{"compound": "monoclinic lanthanum tantalate", "system": "temperature: 300", "method": "r2SCAN", "largest eigenvalue of κ_lat (r2SCAN, phonon BTE, T = 300 K) [W/m-K]": 4.05, "isotropic average of the lattice thermal conductivity tensor at 300 K without isotopic disorder (phonon Boltzmann equation, r2SCAN meta-GGA) [W/m-K]": 2.84, "four-phonon contribution to the total scattering rate of heat-carrying phonons at 300 K (BTE, r2SCAN) [%]": 9, "mean free path above which phonons carry half of the heat at 300 K (Boltzmann transport, r²SCAN) [nm]": 8.8}
{"compound": "MoPN", "space_group": "P3m1", "system": "temperature: 300", "method": "r2SCAN", "largest eigenvalue of κ_lat (r2SCAN, phonon BTE, T = 300 K) [W/m-K]": 114.47, "isotropic average of the lattice thermal conductivity tensor at 300 K without isotopic disorder (phonon Boltzmann equation, r2SCAN meta-GGA) [W/m-K]": 113.33, "four-phonon contribution to the total scattering rate of heat-carrying phonons at 300 K (BTE, r2SCAN) [%]": 1, "mean free path above which phonons carry half of the heat at 300 K (Boltzmann transport, r²SCAN) [nm]": 155.9}
{"compound": "TiSiO4", "space_group": "Cmmm", "system": "temperature: 300, grain: 20", "method": "r2SCAN", "largest eigenvalue of κ_lat (r2SCAN, phonon BTE, T = 300 K) [W/m-K]": 36.40, "isotropic average of the lattice thermal conductivity tensor at 300 K without isotopic disorder (phonon Boltzmann equation, r2SCAN meta-GGA) [W/m-K]": 25.34, "four-phonon contribution to the total scattering rate of heat-carrying phonons at 300 K (BTE, r2SCAN) [%]": 6, "mean free path above which phonons carry half of the heat at 300 K (Boltzmann transport, r²SCAN) [nm]": 30.3}
{"compound": "PtSiS", "space_group": "Pca21", "system": "temperature: 300", "method": "r2SCAN", "largest eigenvalue of κ_lat (r2SCAN, phonon BTE, T = 300 K) [W/m-K]": 40.30, "isotropic average of the lattice thermal conductivity tensor at 300 K without isotopic disorder (phonon Boltzmann equation, r2SCAN meta-GGA) [W/m-K]": 35.68, "four-phonon contribution to the total scattering rate of heat-carrying phonons at 300 K (BTE, r2SCAN) [%]": 4, "mean free path above which phonons carry half of the heat at 300 K (Boltzmann transport, r²SCAN) [nm]": 200.0}
{"compound": "LaAuO3", "space_group": "Pnma", "system": "temperature: 300", "method": "r2SCAN", "largest eigenvalue of κ_lat (r2SCAN, phonon BTE, T = 300 K) [W/m-K]": 6.22, "minimum over directions of the r2SCAN lattice thermal conductivity (LTC) at 300 K [W/m-K]": 1.89, "r2SCAN anisotropy ratio (max/min) of the lattice thermal conductivity κL at 300 K": 3.3, "isotropic average of the lattice thermal conductivity tensor at 300 K without isotopic disorder (phonon Boltzmann equation, r2SCAN meta-GGA) [W/m-K]": 4.15, "mean fractional phonon linewidth ⟨Γ/ω⟩ at T = 300 K from r²SCAN [%]": 2.1, "wave-like tunneling fraction of the lattice thermal conductivity at 300 K from the Boltzmann transport equation with r2SCAN [%]": 7}
{"compound": "Rb2Al2O(BO3)2", "space_group": "P312", "system": "temperature: 300", "method": "r2SCAN", "largest eigenvalue of κ_lat (r2SCAN, phonon BTE, T = 300 K) [W/m-K]": 1.12, "isotropic average of the lattice thermal conductivity tensor at 300 K without isotopic disorder (phonon Boltzmann equation, r2SCAN meta-GGA) [W/m-K]": 0.99, "four-phonon contribution to the total scattering rate of heat-carrying phonons at 300 K (BTE, r2SCAN) [%]": 29, "mean free path above which phonons carry half of the heat at 300 K (Boltzmann transport, r²SCAN) [nm]": 1.2}
{"compound": "CoPS (cobalt phosphosulfide)", "space_group": "Pmn21", "system": "temperature: 300", "method": "r2SCAN", "largest eigenvalue of κ_lat (r2SCAN, phonon BTE, T = 300 K) [W/m-K]": 80.05, "smallest eigenvalue of the κL tensor at 300 K (r2SCAN-BTE) [W/m-K]": 56.02, "highest-to-lowest directional ratio of lattice thermal conductivity κl at 300 K obtained by solving the BTE with r2SCAN force constants": 1.43, "isotropic average of the lattice thermal conductivity tensor at 300 K without isotopic disorder (phonon Boltzmann equation, r2SCAN meta-GGA) [W/m-K]": 66.44, "mean free path above which phonons carry half of the heat at 300 K (Boltzmann transport, r²SCAN) [nm]": 75.6}
{"compound": "LuCuO2", "space_group": "P63/mmc", "system": "temperature: 300", "method": "r2SCAN", "largest eigenvalue of κ_lat (r2SCAN, phonon BTE, T = 300 K) [W/m-K]": 21.15, "smallest eigenvalue of the κL tensor at 300 K (r2SCAN-BTE) [W/m-K]": 19.88, "highest-to-lowest directional ratio of lattice thermal conductivity κl at 300 K obtained by solving the BTE with r2SCAN force constants": 1.06, "isotropic average of the lattice thermal conductivity tensor at 300 K without isotopic disorder (phonon Boltzmann equation, r2SCAN meta-GGA) [W/m-K]": 20.53, "average relative linewidth ⟨Γ/ω⟩ at 300 K from the r2SCAN phonon Boltzmann equation [%]": 1.5, "wave-like tunneling fraction of the lattice thermal conductivity at 300 K from the Boltzmann transport equation with r2SCAN [%]": 1}
{"compound": "LiCaVO4", "space_group": "Cmcm", "system": "temperature: 300", "method": "r2SCAN", "largest eigenvalue of κ_lat (r2SCAN, phonon BTE, T = 300 K) [W/m-K]": 5.98, "isotropic average of the lattice thermal conductivity tensor at 300 K without isotopic disorder (phonon Boltzmann equation, r2SCAN meta-GGA) [W/m-K]": 5.38, "four-phonon contribution to the total scattering rate of heat-carrying phonons at 300 K (BTE, r2SCAN) [%]": 8, "mean free path above which phonons carry half of the heat at 300 K (Boltzmann transport, r²SCAN) [nm]": 20.5, "lattice thermal conductivity along the a axis at 300 K from the Boltzmann transport equation with r2SCAN [W/m-K]": 5.98, "b-axis κl at T = 300 K obtained by solving the BTE with the r²SCAN functional [W/m-K]": 4.39}
{"compound": "CaMg2As2", "space_group": "P-3m1", "method": "r2SCAN", "largest eigenvalue of κ_lat (r2SCAN, phonon BTE, T = 300 K) [W/m-K]": 7.35, "mean free path above which phonons carry half of the heat at 300 K (Boltzmann transport, r²SCAN) [nm]": 26.4, "isotropic average of the lattice thermal conductivity tensor at 300 K without isotopic disorder (phonon Boltzmann equation, r2SCAN meta-GGA) [W/m-K]": 6.99, "four-phonon contribution to the total scattering rate of heat-carrying phonons at 300 K (BTE, r2SCAN) [%]": 7, "fraction of bulk lattice thermal conductivity retained at a grain size of 50 nm at 300 K (r2SCAN) [%]": 59}
{"compound": "Ho2O2(CN2)", "space_group": "P-3m1", "method": "r2SCAN", "largest eigenvalue of κ_lat (r2SCAN, phonon BTE, T = 300 K) [W/m-K]": 10.68, "mean free path above which phonons carry half of the heat at 300 K (Boltzmann transport, r²SCAN) [nm]": 28.4, "isotropic average of the lattice thermal conductivity tensor at 300 K without isotopic disorder (phonon Boltzmann equation, r2SCAN meta-GGA) [W/m-K]": 9.03, "four-phonon contribution to the total scattering rate of heat-carrying phonons at 300 K (BTE, r2SCAN) [%]": 13}
{"compound": "TlCa6Cl13", "space_group": "R-3", "system": "temperature: 300", "method": "r2SCAN", "largest eigenvalue of κ_lat (r2SCAN, phonon BTE, T = 300 K) [W/m-K]": 0.56, "smallest eigenvalue of the κL tensor at 300 K (r2SCAN-BTE) [W/m-K]": 0.51, "highest-to-lowest directional ratio of lattice thermal conductivity κl at 300 K obtained by solving the BTE with r2SCAN force constants": 1.10, "isotropic average of the lattice thermal conductivity tensor at 300 K without isotopic disorder (phonon Boltzmann equation, r2SCAN meta-GGA) [W/m-K]": 0.53, "mean fractional phonon linewidth ⟨Γ/ω⟩ at T = 300 K from r²SCAN [%]": 6.6, "proportion of the phonon thermal conductivity due to interband tunnelling at 300 K in r2SCAN [%]": 45}
{"compound": "Hg2CdTe2I2", "space_group": "I212121", "system": "temperature: 300", "method": "r²SCAN+rVV10", "largest eigenvalue of κ_lat (r2SCAN, phonon BTE, T = 300 K) [W/m-K]": 0.25, "smallest eigenvalue of the κL tensor at 300 K (r2SCAN-BTE) [W/m-K]": 0.19, "highest-to-lowest directional ratio of lattice thermal conductivity κl at 300 K obtained by solving the BTE with r2SCAN force constants": 1.32, "isotropic average of the lattice thermal conductivity tensor at 300 K without isotopic disorder (phonon Boltzmann equation, r2SCAN meta-GGA) [W/m-K]": 0.22, "mean phonon Γ/ω (r2SCAN+vdW, 300 K) [%]": 6.4, "coherence fraction κC/(κP + κC) at 300 K in vdW-corrected r2SCAN [%]": 36}
{"compound": "hexagonal yttrium oxysulfide", "system": "temperature: 300", "method": "r2SCAN", "largest eigenvalue of κ_lat (r2SCAN, phonon BTE, T = 300 K) [W/m-K]": 17.51, "isotropic average of the lattice thermal conductivity tensor at 300 K without isotopic disorder (phonon Boltzmann equation, r2SCAN meta-GGA) [W/m-K]": 15.91, "four-phonon contribution to the total scattering rate of heat-carrying phonons at 300 K (BTE, r2SCAN) [%]": 4, "mean free path above which phonons carry half of the heat at 300 K (Boltzmann transport, r²SCAN) [nm]": 57.6}
{"compound": "Na3BiMg2O6", "space_group": "C2/m", "method": "r2SCAN", "largest eigenvalue of κ_lat (r2SCAN, phonon BTE, T = 300 K) [W/m-K]": 7.05, "mean free path above which phonons carry half of the heat at 300 K (Boltzmann transport, r²SCAN) [nm]": 28.9, "isotropic average of the lattice thermal conductivity tensor at 300 K without isotopic disorder (phonon Boltzmann equation, r2SCAN meta-GGA) [W/m-K]": 6.07, "four-phonon contribution to the total scattering rate of heat-carrying phonons at 300 K (BTE, r2SCAN) [%]": 6}
{"compound": "scheelite-type LiBiF4", "system": "temperature: 300", "method": "r2SCAN", "largest eigenvalue of κ_lat (r2SCAN, phonon BTE, T = 300 K) [W/m-K]": 2.33, "smallest eigenvalue of the κL tensor at 300 K (r2SCAN-BTE) [W/m-K]": 1.95, "highest-to-lowest directional ratio of lattice thermal conductivity κl at 300 K obtained by solving the BTE with r2SCAN force constants": 1.20, "isotropic average of the lattice thermal conductivity tensor at 300 K without isotopic disorder (phonon Boltzmann equation, r2SCAN meta-GGA) [W/m-K]": 2.08, "mean fractional phonon linewidth ⟨Γ/ω⟩ at T = 300 K from r²SCAN [%]": 6.5, "proportion of the phonon thermal conductivity due to interband tunnelling at 300 K in r2SCAN [%]": 27}
{"compound": "CaCo2PtO6", "space_group": "C2/m", "system": "temperature: 300", "method": "r2SCAN", "largest eigenvalue of κ_lat (r2SCAN, phonon BTE, T = 300 K) [W/m-K]": 32.05, "minimum over directions of the r2SCAN lattice thermal conductivity (LTC) at 300 K [W/m-K]": 5.46, "r2SCAN anisotropy ratio (max/min) of the lattice thermal conductivity κL at 300 K": 5.9, "isotropic average of the lattice thermal conductivity tensor at 300 K without isotopic disorder (phonon Boltzmann equation, r2SCAN meta-GGA) [W/m-K]": 21.20, "mean fractional phonon linewidth ⟨Γ/ω⟩ at T = 300 K from r²SCAN [%]": 0.6, "four-phonon contribution to the total scattering rate of heat-carrying phonons at 300 K (BTE, r2SCAN) [%]": 5}
{"compound": "Ca3Rh(CN)3", "space_group": "P63/m", "system": "temperature: 300", "method": "r2SCAN", "largest eigenvalue of κ_lat (r2SCAN, phonon BTE, T = 300 K) [W/m-K]": 2.54, "smallest eigenvalue of the κL tensor at 300 K (r2SCAN-BTE) [W/m-K]": 1.45, "highest-to-lowest directional ratio of lattice thermal conductivity κl at 300 K obtained by solving the BTE with r2SCAN force constants": 1.75, "isotropic average of the lattice thermal conductivity tensor at 300 K without isotopic disorder (phonon Boltzmann equation, r2SCAN meta-GGA) [W/m-K]": 1.82, "proportion of the phonon thermal conductivity due to interband tunnelling at 300 K in r2SCAN [%]": 18, "four-phonon contribution to the total scattering rate of heat-carrying phonons at 300 K (BTE, r2SCAN) [%]": 28}
{"compound": "LaLuSe3", "space_group": "Cmcm", "system": "temperature: 300", "method": "r²SCAN+rVV10", "largest eigenvalue of κ_lat (r2SCAN, phonon BTE, T = 300 K) [W/m-K]": 3.42, "isotropic average of the lattice thermal conductivity tensor at 300 K without isotopic disorder (phonon Boltzmann equation, r2SCAN meta-GGA) [W/m-K]": 2.49, "four-phonon contribution to the total scattering rate of heat-carrying phonons at 300 K (BTE, r2SCAN) [%]": 8, "mean free path above which phonons carry half of the heat at 300 K (Boltzmann transport, r²SCAN) [nm]": 15.6}
{"compound": "Ga2GeO5", "space_group": "C2/m", "system": "temperature: 300", "method": "r2SCAN", "largest eigenvalue of κ_lat (r2SCAN, phonon BTE, T = 300 K) [W/m-K]": 24.38, "minimum over directions of the r2SCAN lattice thermal conductivity (LTC) at 300 K [W/m-K]": 6.20, "r2SCAN anisotropy ratio (max/min) of the lattice thermal conductivity κL at 300 K": 3.9, "isotropic average of the lattice thermal conductivity tensor at 300 K without isotopic disorder (phonon Boltzmann equation, r2SCAN meta-GGA) [W/m-K]": 14.28, "mean fractional phonon linewidth ⟨Γ/ω⟩ at T = 300 K from r²SCAN [%]": 1.4, "wave-like tunneling fraction of the lattice thermal conductivity at 300 K from the Boltzmann transport equation with r2SCAN [%]": 3}
{"compound": "Ac2CoGaO6", "space_group": "Fm-3m", "system": "temperature: 300", "method": "r²SCAN+U", "largest eigenvalue of κ_lat (r2SCAN, phonon BTE, T = 300 K) [W/m-K]": 4.37, "smallest eigenvalue of the κL tensor at 300 K (r2SCAN-BTE) [W/m-K]": 4.37, "highest-to-lowest directional ratio of lattice thermal conductivity κl at 300 K obtained by solving the BTE with r2SCAN force constants": 1.00, "isotropic average of the lattice thermal conductivity tensor at 300 K without isotopic disorder (phonon Boltzmann equation, r2SCAN meta-GGA) [W/m-K]": 4.37, "mean fractional phonon linewidth ⟨Γ/ω⟩ at T = 300 K from r²SCAN [%]": 3.5, "mean free path above which phonons carry half of the heat at 300 K (Boltzmann transport, r²SCAN) [nm]": 3.4}
{"compound": "PdF2-type magnesium fluoride", "system": "temperature: 300", "method": "r2SCAN", "largest eigenvalue of κ_lat (r2SCAN, phonon BTE, T = 300 K) [W/m-K]": 9.76, "smallest eigenvalue of the κL tensor at 300 K (r2SCAN-BTE) [W/m-K]": 9.76, "highest-to-lowest directional ratio of lattice thermal conductivity κl at 300 K obtained by solving the BTE with r2SCAN force constants": 1.00, "isotropic average of the lattice thermal conductivity tensor at 300 K without isotopic disorder (phonon Boltzmann equation, r2SCAN meta-GGA) [W/m-K]": 9.86, "mean fractional phonon linewidth ⟨Γ/ω⟩ at T = 300 K from r²SCAN [%]": 1.7, "wave-like tunneling fraction of the lattice thermal conductivity at 300 K from the Boltzmann transport equation with r2SCAN [%]": 9}
{"compound": "CaI2 (calcium iodide)", "space_group": "Pbcn", "system": "temperature: 300", "method": "r²SCAN+rVV10", "largest eigenvalue of κ_lat (r2SCAN, phonon BTE, T = 300 K) [W/m-K]": 0.91, "smallest eigenvalue of the κL tensor at 300 K (r2SCAN-BTE) [W/m-K]": 0.80, "highest-to-lowest directional ratio of lattice thermal conductivity κl at 300 K obtained by solving the BTE with r2SCAN force constants": 1.14, "isotropic average of the lattice thermal conductivity tensor at 300 K without isotopic disorder (phonon Boltzmann equation, r2SCAN meta-GGA) [W/m-K]": 0.85, "mean phonon Γ/ω (r2SCAN+vdW, 300 K) [%]": 2.9, "coherence fraction κC/(κP + κC) at 300 K in vdW-corrected r2SCAN [%]": 14}
{"compound": "layered LiRhO2", "system": "temperature: 300", "method": "r2SCAN", "largest eigenvalue of κ_lat (r2SCAN, phonon BTE, T = 300 K) [W/m-K]": 8.19, "isotropic average of the lattice thermal conductivity tensor at 300 K without isotopic disorder (phonon Boltzmann equation, r2SCAN meta-GGA) [W/m-K]": 6.44, "four-phonon contribution to the total scattering rate of heat-carrying phonons at 300 K (BTE, r2SCAN) [%]": 32, "mean free path above which phonons carry half of the heat at 300 K (Boltzmann transport, r²SCAN) [nm]": 8.1, "lattice thermal conductivity enhancement on isotopic purification at 300 K (r2SCAN) [%]": 0.4}
{"compound": "Cs3Rb2ThP3", "space_group": "C2/m", "system": "temperature: 300", "method": "r²SCAN+rVV10", "largest eigenvalue of κ_lat (r2SCAN, phonon BTE, T = 300 K) [W/m-K]": 0.36, "smallest eigenvalue of the κL tensor at 300 K (r2SCAN-BTE) [W/m-K]": 0.28, "highest-to-lowest directional ratio of lattice thermal conductivity κl at 300 K obtained by solving the BTE with r2SCAN force constants": 1.27, "isotropic average of the lattice thermal conductivity tensor at 300 K without isotopic disorder (phonon Boltzmann equation, r2SCAN meta-GGA) [W/m-K]": 0.32, "mean phonon Γ/ω (r2SCAN+vdW, 300 K) [%]": 6.6, "coherence fraction κC/(κP + κC) at 300 K in vdW-corrected r2SCAN [%]": 40}
{"compound": "LaLuO3 (lanthanum lutetium oxide)", "space_group": "Pnma", "system": "temperature: 300", "method": "r2SCAN", "largest eigenvalue of κ_lat (r2SCAN, phonon BTE, T = 300 K) [W/m-K]": 2.88, "isotropic average of the lattice thermal conductivity tensor at 300 K without isotopic disorder (phonon Boltzmann equation, r2SCAN meta-GGA) [W/m-K]": 2.83, "four-phonon contribution to the total scattering rate of heat-carrying phonons at 300 K (BTE, r2SCAN) [%]": 19, "mean free path above which phonons carry half of the heat at 300 K (Boltzmann transport, r²SCAN) [nm]": 39.8}
{"compound": "BaS2 (barium disulfide)", "space_group": "C2/c", "system": "temperature: 300", "method": "r2SCAN", "largest eigenvalue of κ_lat (r2SCAN, phonon BTE, T = 300 K) [W/m-K]": 3.18, "isotropic average of the lattice thermal conductivity tensor at 300 K without isotopic disorder (phonon Boltzmann equation, r2SCAN meta-GGA) [W/m-K]": 3.00, "four-phonon contribution to the total scattering rate of heat-carrying phonons at 300 K (BTE, r2SCAN) [%]": 10, "mean free path above which phonons carry half of the heat at 300 K (Boltzmann transport, r²SCAN) [nm]": 23.8}
{"compound": "ZnInGaO4 (indium gallium zinc oxide)", "space_group": "R3m", "system": "temperature: 300", "method": "r2SCAN", "largest eigenvalue of κ_lat (r2SCAN, phonon BTE, T = 300 K) [W/m-K]": 25.56, "isotropic average of the lattice thermal conductivity tensor at 300 K without isotopic disorder (phonon Boltzmann equation, r2SCAN meta-GGA) [W/m-K]": 23.29, "four-phonon contribution to the total scattering rate of heat-carrying phonons at 300 K (BTE, r2SCAN) [%]": 6, "mean free path above which phonons carry half of the heat at 300 K (Boltzmann transport, r²SCAN) [nm]": 141.0}
{"compound": "La2CuPaO6", "space_group": "P63/mmc", "system": "temperature: 300", "method": "r2SCAN", "largest eigenvalue of κ_lat (r2SCAN, phonon BTE, T = 300 K) [W/m-K]": 8.57, "minimum over directions of the r2SCAN lattice thermal conductivity (LTC) at 300 K [W/m-K]": 6.21, "r2SCAN anisotropy ratio (max/min) of the lattice thermal conductivity κL at 300 K": 1.4, "isotropic average of the lattice thermal conductivity tensor at 300 K without isotopic disorder (phonon Boltzmann equation, r2SCAN meta-GGA) [W/m-K]": 7.81, "mean fractional phonon linewidth ⟨Γ/ω⟩ at T = 300 K from r²SCAN [%]": 2.2, "wave-like tunneling fraction of the lattice thermal conductivity at 300 K from the Boltzmann transport equation with r2SCAN [%]": 5}
{"compound": "Be3WN4", "space_group": "Pmn21", "system": "temperature: 300", "method": "r2SCAN", "largest eigenvalue of κ_lat (r2SCAN, phonon BTE, T = 300 K) [W/m-K]": 32.10, "isotropic average of the lattice thermal conductivity tensor at 300 K without isotopic disorder (phonon Boltzmann equation, r2SCAN meta-GGA) [W/m-K]": 30.59, "four-phonon contribution to the total scattering rate of heat-carrying phonons at 300 K (BTE, r2SCAN) [%]": 3, "mean free path above which phonons carry half of the heat at 300 K (Boltzmann transport, r²SCAN) [nm]": 131.0}
{"compound": "Na3ScCl6", "space_group": "R-3", "system": "temperature: 300", "method": "r2SCAN", "largest eigenvalue of κ_lat (r2SCAN, phonon BTE, T = 300 K) [W/m-K]": 1.00, "smallest eigenvalue of the κL tensor at 300 K (r2SCAN-BTE) [W/m-K]": 0.83, "highest-to-lowest directional ratio of lattice thermal conductivity κl at 300 K obtained by solving the BTE with r2SCAN force constants": 1.20, "isotropic average of the lattice thermal conductivity tensor at 300 K without isotopic disorder (phonon Boltzmann equation, r2SCAN meta-GGA) [W/m-K]": 0.94, "mean fractional phonon linewidth ⟨Γ/ω⟩ at T = 300 K from r²SCAN [%]": 7.4, "proportion of the phonon thermal conductivity due to interband tunnelling at 300 K in r2SCAN [%]": 34}
{"compound": "LiGaF3", "space_group": "P-1", "system": "temperature: 300", "method": "r2SCAN", "largest eigenvalue of κ_lat (r2SCAN, phonon BTE, T = 300 K) [W/m-K]": 2.48, "smallest eigenvalue of the κL tensor at 300 K (r2SCAN-BTE) [W/m-K]": 1.76, "highest-to-lowest directional ratio of lattice thermal conductivity κl at 300 K obtained by solving the BTE with r2SCAN force constants": 1.41, "isotropic average of the lattice thermal conductivity tensor at 300 K without isotopic disorder (phonon Boltzmann equation, r2SCAN meta-GGA) [W/m-K]": 2.22, "average relative linewidth ⟨Γ/ω⟩ at 300 K from the r2SCAN phonon Boltzmann equation [%]": 6.7, "wave-like tunneling fraction of the lattice thermal conductivity at 300 K from the Boltzmann transport equation with r2SCAN [%]": 20}